formula  symmetry  system  functional  remark  result
orthorhombic BaIn<sub>4</sub>Ir  Pmma, No. 51  Hg on the In site (next to 2 Ir), sublattice concentration 1/16  DFT-PBEsol  -  density of states within about 0.4 eV of the Fermi energy 0.421 states/eV per atom
tetragonal CdTe  P4<sub>2</sub>/mnm, No. 136  (101) slab, thickness t = 11.9 Å  PET-MAD-S 1.6 (machine-learned potential)  -  surface formation energy 0.28 J m⁻²
tetragonal O<sub>4</sub>SiW  I-4m2, No. 119  -  CHGNet 0.3.0 (machine-learned potential)  -  volume 11.7 Å³/atom
Mg2AuAg  P4/mmm  neutral Mg-on-Au antisite, 32-atom cell  DFT (r2SCAN)  -  density of states within about 0.4 eV of the Fermi energy 0.277 states/eV per atom
hexagonal LaMg<sub>2</sub>Zn<sub>3</sub>  P6/mmm, No. 191  Cd on the Mg site, sublattice concentration 1/12  hybrid DFT (HSE06)  -  density of states within about 0.4 eV of the Fermi energy 0.351 states/eV per atom
tetragonal MoO<sub>12</sub>W<sub>4</sub>  I4/mmm, No. 139  neutral W vacancy, 34 atoms per supercell  DFT-PBEsol  doubtful  net spin magnetisation per cell 1.729 μ_B
orthorhombic OSiSr<sub>3</sub>  Pnma, No. 62  (001) slab, thickness t = 14.1 Å  BLYP  -  E<sub>vac</sub> − E<sub>CBM</sub> 1.61 eV
Ba4Zn3AgPb4  Imm2  -  DFT-PBEsol  -  volume 32.0 Å³/atom
rhombohedral Hf<sub>3</sub>S<sub>8</sub>Zr  R-3m, No. 166  freestanding sheet, 1L nanosheet  N12-SX  -  ionization energy 6.98 eV
tetragonal Cl<sub>2</sub>CrF<sub>4</sub>La  I4/mmm, No. 139  -  optPBE-vdW  -  largest on-site spin moment 2.799 μ_B
orthorhombic AuCs<sub>2</sub>O<sub>4</sub>Pd  Amm2, No. 38  neutral Cs self-interstitial, 32 atoms per supercell, pure elements as reference  hybrid DFT (HSE06)  doubtful: it includes the strain energy of another functional's geometry  E<sub>f</sub> -2.15 eV
Mo<sub>2</sub>NbSe<sub>4</sub>Te<sub>2</sub>  -  W on the Mo site (next to 6 Se) in a sheet, sublattice concentration 1/6  DFT (r2SCAN)  -  mean dopant–neighbour distance over the 6 closest atoms 2.539 angstrom
orthorhombic H<sub>2</sub>ILiSe  Pmma, No. 51  neutral I vacancy, 40 atoms per supercell, pure elements as reference  hybrid DFT (HSE06)  -  E<sub>f</sub> 2.76 eV
CaAg2TeSe4  Imma  -  DFT (LDA)  doubtful: it includes the strain energy of another functional's geometry  ΔE<sub>f</sub> -0.46 eV atom⁻¹
wurtzite-derived Mg<sub>2</sub>N<sub>3</sub>P  -  In on the P site, sublattice concentration 1/8  DFT (r2SCAN)  -  energy of substitution 7.54 eV
Fe3Pt2Ni5  P4/mmm  -  SevenNet-0 (machine-learned potential)  -  polycrystalline shear modulus in the Voigt-Reuss-Hill approximation 58.00 GPa; Young's modulus E in the Hill approximation 160.5 GPa; stiffness matrix element C11 360.6 GPa; stiffness matrix element C12 128.2 GPa; stiffness matrix element C13 201.0 GPa; stiffness matrix element C33 292.2 GPa
orthorhombic As<sub>3</sub>Rb<sub>2</sub>  Fmmm, No. 69  neutral Rb vacancy (8-fold site), supercell size: 30 atoms, chemical potential limit: Rb-rich  AM05  doubtful: it includes the strain energy of another functional's geometry  E<sub>f</sub> 1.83 eV
La2Pd3InSn4  P-4m2  -  BEEF-vdW  -  density of states within about 0.4 eV of the Fermi energy 0.427 states/eV per atom
rhombohedral CCrTi  R3m, No. 160  neutral C vacancy, 36 atoms per supercell, pure elements as reference  hybrid DFT (HSE06)  doubtful: it includes the strain energy of another functional's geometry  E<sub>f</sub> 1.61 eV
trigonal N<sub>6</sub>NbTi<sub>4</sub>Zr  P3m1, No. 156  neutral N vacancy (site 4 of 6), 48 atoms per supercell, pure elements as reference  hybrid DFT (HSE06)  doubtful: it includes the strain energy of another functional's geometry  E<sub>f</sub> 2.47 eV
CdZn4Se3Te2  Imm2  (010) surface, 6.3 Å film  DFT (r2SCAN)  doubtful: it includes the strain energy of another functional's geometry  surface formation energy 0.38 J m⁻²
tetragonal ClMnO<sub>3</sub>Sr<sub>2</sub>  P4/nmm, No. 129  (100) slab, thickness t = 7.7 Å  hybrid DFT (HSE06)  -  ionization energy 4.79 eV
LaPd2O4  I41/a  neutral O interstitial, 28-atom cell, from the pure elements  SevenNet-l3i5 (machine-learned potential)  -  E<sub>f</sub> 1.15 eV
orthorhombic Ba<sub>3</sub>I<sub>2</sub>Si  Fddd, No. 70  Ge on the Si site, sublattice concentration 1/4  DFT (r2SCAN)  -  lattice constant a 10.15 angstrom; b 14.18 angstrom; unit-cell parameter c 29.77 angstrom; mean dopant–neighbour distance over the 6 closest atoms 3.276 angstrom; volume change per atom 0.041 %